LMBJ run on magnesium metagermanate (MgGeO3) (P21/m, no. 11), -3% uniaxial strain along [010] (remark: doubtful) finished: hole effective mass (harmonic mean over directions) = 4.342 m0
AK13 run on Cd3Al2S5Se (R3) finished: hole effective mass (harmonic mean over directions) = 2.242 m0